Relaxed structures from a DFT study of these cases:
- Pd in place of one Nb atom 0.7 Å below the Si-terminated NbSi2(10-12) surface
- Pd in place of one Nb atom 1.2 Å below the Si-terminated NbSi2(10-12) surface
- Pd in place of one Nb atom 3.3 Å below the Si-terminated NbSi2(10-12) surface
- Pd in place of one Nb atom 4.1 Å below the Si-terminated NbSi2(10-12) surface

They can include metastable forms, forms that only their symmetry keeps from distorting, and reference structures, such as a clean host or a free molecule. Many lattices were held, and may come from another functional. Learned potentials proposed many of the starting structures, and made any amorphous part.

A slab (23 Nb, 1 Pd and 52 Si atoms), relaxed in rev-vdW-DF2 with the first 24 atoms held:
76
Lattice="9.6135 0 0 0 10.6258 0 0 0 23.9" pbc="T T F"
Si 1.15 6.619 5.537
Si 5.957 6.619 5.537
Si 3.553 10.208 5.5
Si 8.36 10.208 5.5
Si 2.403 2.51 5.987
Si 7.21 2.51 5.987
Si 3.657 5.579 6.362
Si 8.464 5.579 6.362
Nb 1.202 9.098 6.381
Nb 6.008 9.098 6.381
Nb 0 1.47 6.812
Nb 4.807 1.47 6.812
Nb 1.202 4.468 7.243
Nb 6.008 4.468 7.243
Si 3.657 7.987 7.262
Si 8.464 7.987 7.262
Si 2.403 0.43 7.637
Si 7.21 0.43 7.637
Si 3.553 3.358 8.124
Si 8.36 3.358 8.124
Si 1.15 6.947 8.087
Si 5.957 6.947 8.087
Si 0 9.874 8.573
Si 4.807 9.874 8.573
Si 1.255 2.304 8.923
Si 6.06 2.301 8.932
Nb 3.594 5.833 8.994
Nb 8.405 5.835 8.983
Nb 2.391 8.82 9.418
Nb 7.205 8.821 9.422
Nb 3.6 1.198 9.828
Nb 8.409 1.192 9.839
Si 1.244 4.703 9.819
Si 6.051 4.713 9.818
Si 0.007 7.812 10.246
Si 4.802 7.803 10.204
Si 1.138 0.079 10.697
Si 5.949 0.098 10.726
Si 3.547 3.686 10.684
Si 8.343 3.686 10.678
Si 2.364 6.626 11.171
Si 7.194 6.619 11.152
Nb 1.186 2.575 11.54
Si 3.649 9.711 11.546
Nb 5.988 2.583 11.559
Si 8.461 9.691 11.572
Nb 4.817 5.606 11.936
Nb 0.004 5.582 11.956
Si 3.653 1.453 12.43
Si 8.419 1.478 12.444
Nb 5.985 8.564 12.4
Nb 1.196 8.572 12.516
Si 2.375 4.524 12.797
Si 7.176 4.569 12.795
Si 3.631 7.553 13.116
Si 1.103 0.487 13.188
Si 8.36 7.467 13.26
Si 5.978 0.389 13.373
Si 9.577 3.354 13.727
Si 4.767 3.293 13.78
Nb 3.588 9.944 14.138
Nb 8.355 9.916 14.171
Si 1.003 6.327 14.258
Si 6.028 6.514 14.3
Nb 7.164 2.406 14.526
Nb 2.372 2.265 14.559
Pd 3.661 5.284 14.714
Nb 8.364 5.258 14.962
Si 5.884 8.89 15.057
Si 1.144 9.668 15.161
Si 4.851 1.362 15.347
Si 9.57 1.365 15.331
Si 2.644 7.639 15.327
Si 1.06 4.156 15.748
Si 5.91 4.457 15.694
Si 8.199 7.75 15.675

A slab (23 Nb, 1 Pd and 52 Si atoms), relaxed in rev-vdW-DF2 with the first 24 atoms held:
76
Lattice="9.6135 0 0 0 10.6258 0 0 0 23.9" pbc="T T F"
Si 1.15 6.619 5.537
Si 5.957 6.619 5.537
Si 3.553 10.208 5.5
Si 8.36 10.208 5.5
Si 2.403 2.51 5.987
Si 7.21 2.51 5.987
Si 3.657 5.579 6.362
Si 8.464 5.579 6.362
Nb 1.202 9.098 6.381
Nb 6.008 9.098 6.381
Nb 0 1.47 6.812
Nb 4.807 1.47 6.812
Nb 1.202 4.468 7.243
Nb 6.008 4.468 7.243
Si 3.657 7.987 7.262
Si 8.464 7.987 7.262
Si 2.403 0.43 7.637
Si 7.21 0.43 7.637
Si 3.553 3.358 8.124
Si 8.36 3.358 8.124
Si 1.15 6.947 8.087
Si 5.957 6.947 8.087
Si 0 9.874 8.573
Si 4.807 9.874 8.573
Si 1.255 2.303 8.922
Si 6.064 2.306 8.922
Nb 3.604 5.836 8.988
Nb 8.402 5.838 8.979
Nb 2.392 8.826 9.414
Nb 7.203 8.819 9.422
Nb 3.6 1.192 9.834
Nb 8.407 1.198 9.833
Si 1.244 4.711 9.82
Si 6.06 4.72 9.821
Si 9.606 7.808 10.23
Si 4.816 7.807 10.255
Si 1.127 0.085 10.712
Si 5.952 0.079 10.706
Si 3.561 3.688 10.678
Si 8.368 3.69 10.668
Si 2.357 6.619 11.143
Si 7.182 6.65 11.16
Nb 1.197 2.574 11.532
Nb 6.011 2.581 11.54
Si 3.64 9.693 11.563
Si 8.446 9.691 11.576
Nb 4.813 5.608 11.933
Nb 9.611 5.597 11.961
Si 3.656 1.473 12.431
Si 8.476 1.476 12.438
Nb 1.185 8.566 12.449
Nb 5.938 8.567 12.551
Si 2.365 4.524 12.762
Si 7.219 4.523 12.782
Si 5.962 0.492 13.214
Si 3.465 7.474 13.239
Si 1.165 0.436 13.284
Si 8.316 7.469 13.325
Si 0.004 3.33 13.79
Si 4.812 3.335 13.754
Nb 3.562 9.947 14.134
Si 6.147 6.398 14.177
Si 1.145 6.467 14.216
Nb 8.401 9.961 14.152
Nb 2.413 2.347 14.526
Nb 7.194 2.362 14.514
Pd 3.613 5.295 14.702
Nb 8.434 5.286 14.934
Si 1.211 9.198 15.142
Si 6.032 9.709 15.235
Si 0.145 1.249 15.354
Si 4.834 1.355 15.363
Si 4.579 7.777 15.399
Si 1.25 4.374 15.667
Si 5.981 4.398 15.681
Si 8.971 7.743 15.686

A slab (23 Nb, 1 Pd and 52 Si atoms), relaxed in rev-vdW-DF2 with the first 24 atoms held:
76
Lattice="9.6135 0 0 0 10.6258 0 0 0 23.9" pbc="T T F"
Si 1.15 6.619 5.537
Si 5.957 6.619 5.537
Si 3.553 10.208 5.5
Si 8.36 10.208 5.5
Si 2.403 2.51 5.987
Si 7.21 2.51 5.987
Si 3.657 5.579 6.362
Si 8.464 5.579 6.362
Nb 1.202 9.098 6.381
Nb 6.008 9.098 6.381
Nb 0 1.47 6.812
Nb 4.807 1.47 6.812
Nb 1.202 4.468 7.243
Nb 6.008 4.468 7.243
Si 3.657 7.987 7.262
Si 8.464 7.987 7.262
Si 2.403 0.43 7.637
Si 7.21 0.43 7.637
Si 3.553 3.358 8.124
Si 8.36 3.358 8.124
Si 1.15 6.947 8.087
Si 5.957 6.947 8.087
Si 0 9.874 8.573
Si 4.807 9.874 8.573
Si 1.25 2.303 8.918
Si 6.059 2.304 8.935
Nb 3.596 5.831 8.973
Nb 8.398 5.835 8.979
Nb 2.395 8.822 9.419
Nb 7.198 8.826 9.415
Nb 3.593 1.191 9.847
Nb 8.413 1.203 9.84
Si 1.236 4.72 9.816
Si 6.047 4.721 9.823
Si 4.805 7.793 10.227
Si 9.606 7.803 10.218
Si 1.145 0.089 10.716
Si 5.941 0.092 10.71
Si 3.547 3.675 10.704
Si 8.344 3.694 10.685
Si 2.392 6.619 11.15
Si 7.181 6.621 11.152
Nb 1.164 2.588 11.486
Nb 5.978 2.589 11.57
Si 3.659 9.659 11.581
Si 8.473 9.685 11.573
Nb 0.004 5.6 11.955
Nb 4.812 5.587 11.969
Si 8.469 1.48 12.438
Nb 1.185 8.558 12.411
Nb 6.004 8.572 12.422
Si 3.687 1.431 12.462
Si 2.394 4.591 12.768
Si 7.194 4.552 12.817
Si 1.193 0.379 13.289
Si 6.009 0.417 13.258
Si 3.541 7.45 13.312
Si 8.34 7.467 13.273
Si 9.602 3.389 13.716
Si 4.813 3.314 13.819
Nb 3.624 9.938 14.178
Nb 8.406 9.949 14.166
Pd 2.298 2.385 14.283
Si 1.204 6.462 14.259
Si 6.014 6.455 14.285
Nb 7.239 2.338 14.529
Nb 3.622 5.292 14.947
Nb 8.46 5.294 14.94
Si 1.257 8.989 15.044
Si 6.037 9.038 15.072
Si 0.083 1.38 15.272
Si 5.191 0.989 15.45
Si 6.013 4.409 15.724
Si 1.246 4.451 15.735
Si 4.102 7.693 15.694
Si 8.766 7.739 15.657

A slab (23 Nb, 1 Pd and 52 Si atoms), relaxed in rev-vdW-DF2 with the first 24 atoms held:
76
Lattice="9.6135 0 0 0 10.6258 0 0 0 23.9" pbc="T T F"
Si 1.15 6.619 5.537
Si 5.957 6.619 5.537
Si 3.553 10.208 5.5
Si 8.36 10.208 5.5
Si 2.403 2.51 5.987
Si 7.21 2.51 5.987
Si 3.657 5.579 6.362
Si 8.464 5.579 6.362
Nb 1.202 9.098 6.381
Nb 6.008 9.098 6.381
Nb 0 1.47 6.812
Nb 4.807 1.47 6.812
Nb 1.202 4.468 7.243
Nb 6.008 4.468 7.243
Si 3.657 7.987 7.262
Si 8.464 7.987 7.262
Si 2.403 0.43 7.637
Si 7.21 0.43 7.637
Si 3.553 3.358 8.124
Si 8.36 3.358 8.124
Si 1.15 6.947 8.087
Si 5.957 6.947 8.087
Si 0 9.874 8.573
Si 4.807 9.874 8.573
Si 1.25 2.304 8.917
Si 6.059 2.305 8.936
Nb 3.596 5.833 8.972
Nb 8.398 5.835 8.979
Nb 2.395 8.822 9.419
Nb 7.199 8.825 9.414
Nb 8.413 1.203 9.839
Si 1.235 4.721 9.816
Si 6.046 4.723 9.823
Nb 3.593 1.191 9.85
Si 4.806 7.793 10.228
Si 9.606 7.803 10.218
Si 1.146 0.09 10.715
Si 5.942 0.093 10.706
Si 3.546 3.676 10.703
Si 8.343 3.695 10.683
Si 2.393 6.62 11.151
Si 7.179 6.622 11.153
Nb 1.165 2.588 11.485
Nb 5.978 2.591 11.57
Si 3.657 9.66 11.583
Si 8.472 9.686 11.574
Nb 0.003 5.6 11.955
Nb 4.811 5.586 11.971
Si 8.471 1.481 12.435
Nb 1.187 8.559 12.408
Nb 6.005 8.575 12.424
Si 3.685 1.431 12.467
Si 2.392 4.595 12.768
Si 7.195 4.555 12.816
Si 6.006 0.424 13.246
Si 1.189 0.379 13.292
Si 3.542 7.452 13.315
Si 8.343 7.472 13.268
Si 9.6 3.391 13.71
Si 4.815 3.316 13.817
Nb 3.629 9.939 14.183
Nb 8.403 9.954 14.174
Pd 2.291 2.391 14.279
Si 1.201 6.464 14.258
Si 6.013 6.452 14.286
Nb 7.245 2.339 14.525
Nb 3.621 5.292 14.947
Nb 8.459 5.293 14.941
Si 1.247 8.999 15.036
Si 6.035 9.025 15.075
Si 0.09 1.391 15.279
Si 5.258 0.933 15.471
Si 1.247 4.447 15.734
Si 6.01 4.399 15.725
Si 4.101 7.689 15.702
Si 8.724 7.742 15.657

A slab (23 Nb, 1 Pd and 52 Si atoms), relaxed in rev-vdW-DF2 with the first 24 atoms held:
76
Lattice="9.6135 0 0 0 10.6258 0 0 0 23.9" pbc="T T F"
Si 1.15 6.619 5.537
Si 5.957 6.619 5.537
Si 3.553 10.208 5.5
Si 8.36 10.208 5.5
Si 2.403 2.51 5.987
Si 7.21 2.51 5.987
Si 3.657 5.579 6.362
Si 8.464 5.579 6.362
Nb 1.202 9.098 6.381
Nb 6.008 9.098 6.381
Nb 0 1.47 6.812
Nb 4.807 1.47 6.812
Nb 1.202 4.468 7.243
Nb 6.008 4.468 7.243
Si 3.657 7.987 7.262
Si 8.464 7.987 7.262
Si 2.403 0.43 7.637
Si 7.21 0.43 7.637
Si 3.553 3.358 8.124
Si 8.36 3.358 8.124
Si 1.15 6.947 8.087
Si 5.957 6.947 8.087
Si 0 9.874 8.573
Si 4.807 9.874 8.573
Si 1.254 2.307 8.93
Si 6.062 2.304 8.933
Nb 3.581 5.833 8.983
Nb 8.397 5.821 8.971
Nb 2.384 8.84 9.388
Nb 7.207 8.815 9.43
Nb 3.606 1.203 9.833
Nb 8.409 1.194 9.845
Si 1.231 4.698 9.825
Si 6.04 4.713 9.83
Si 0.003 7.785 10.178
Si 4.777 7.804 10.221
Si 1.163 0.133 10.672
Si 5.948 0.109 10.719
Si 3.546 3.692 10.688
Si 8.35 3.695 10.694
Si 2.338 6.601 11.151
Si 7.194 6.608 11.154
Si 3.709 9.729 11.536
Nb 1.202 2.564 11.57
Nb 6.001 2.591 11.551
Si 8.399 9.711 11.555
Nb 4.767 5.626 11.969
Nb 9.605 5.574 11.992
Pd 1.167 8.628 12.237
Si 3.658 1.493 12.437
Si 8.472 1.469 12.449
Nb 5.983 8.566 12.408
Si 7.173 4.544 12.814
Si 2.384 4.551 12.804
Si 6.001 0.391 13.325
Si 8.227 7.397 13.324
Si 3.551 7.458 13.321
Si 1.159 0.383 13.412
Si 4.801 3.327 13.807
Si 9.604 3.353 13.787
Nb 3.581 9.915 14.134
Nb 8.405 9.908 14.131
Si 5.97 6.495 14.314
Si 1.157 6.38 14.399
Nb 2.396 2.349 14.523
Nb 7.208 2.326 14.523
Si 1.25 8.848 14.814
Nb 3.588 5.301 14.935
Nb 8.395 5.29 14.965
Si 6.012 8.976 15.064
Si 4.852 1.275 15.295
Si 0.026 1.412 15.328
Si 1.148 4.326 15.749
Si 5.967 4.4 15.683
Si 3.99 7.745 15.723
Si 8.775 7.756 15.668

A slab (23 Nb, 1 Pd and 52 Si atoms), relaxed in rev-vdW-DF2 with the first 24 atoms held:
76
Lattice="9.6135 0 0 0 10.6258 0 0 0 23.9" pbc="T T F"
Si 1.15 6.619 5.537
Si 5.957 6.619 5.537
Si 3.553 10.208 5.5
Si 8.36 10.208 5.5
Si 2.403 2.51 5.987
Si 7.21 2.51 5.987
Si 3.657 5.579 6.362
Si 8.464 5.579 6.362
Nb 1.202 9.098 6.381
Nb 6.008 9.098 6.381
Nb 0 1.47 6.812
Nb 4.807 1.47 6.812
Nb 1.202 4.468 7.243
Nb 6.008 4.468 7.243
Si 3.657 7.987 7.262
Si 8.464 7.987 7.262
Si 2.403 0.43 7.637
Si 7.21 0.43 7.637
Si 3.553 3.358 8.124
Si 8.36 3.358 8.124
Si 1.15 6.947 8.087
Si 5.957 6.947 8.087
Si 0 9.874 8.573
Si 4.807 9.874 8.573
Si 1.288 2.293 8.892
Si 6.058 2.3 8.93
Nb 3.591 5.825 8.981
Nb 8.393 5.839 8.973
Nb 2.389 8.829 9.409
Nb 7.197 8.827 9.416
Nb 3.604 1.208 9.832
Si 6.044 4.724 9.823
Si 1.229 4.791 9.802
Nb 8.41 1.209 9.852
Si 4.792 7.807 10.212
Si 9.605 7.804 10.209
Si 1.133 0.107 10.719
Si 5.956 0.106 10.718
Si 3.594 3.685 10.673
Si 8.294 3.733 10.662
Si 2.391 6.63 11.147
Si 7.182 6.628 11.151
Pd 1.18 2.635 11.498
Nb 6.009 2.594 11.557
Si 3.644 9.696 11.561
Si 8.463 9.685 11.553
Nb 0.011 5.624 11.957
Nb 4.787 5.586 11.975
Si 8.396 1.457 12.423
Nb 1.181 8.592 12.39
Nb 5.987 8.57 12.398
Si 3.758 1.434 12.482
Si 2.367 4.584 12.806
Si 7.209 4.567 12.796
Si 3.527 7.461 13.277
Si 8.329 7.456 13.273
Si 6.001 0.389 13.361
Si 1.232 0.295 13.49
Si 0.031 3.376 13.795
Si 4.815 3.366 13.784
Nb 8.404 9.933 14.115
Nb 3.619 9.914 14.155
Si 1.198 6.486 14.284
Si 5.998 6.488 14.289
Nb 2.408 2.355 14.494
Nb 7.241 2.378 14.484
Nb 3.613 5.31 14.945
Nb 8.428 5.321 14.935
Si 6.051 8.943 15.037
Si 1.257 8.906 15.065
Si 0.034 1.393 15.277
Si 4.86 1.376 15.312
Si 1.185 4.412 15.689
Si 6.01 4.413 15.688
Si 3.946 7.733 15.669
Si 8.721 7.766 15.667
